monoclinic Al4 B2 Ga1 In1 P8 [Pm, monoclinic] was studied in PBE+D3(BJ) (remark: doubtful: it includes the strain energy of another functional's geometry), where its mixing energy relative to GaAl2BP4 and InAl2BP4 in the Pm structure equals -10.55 meV per atom.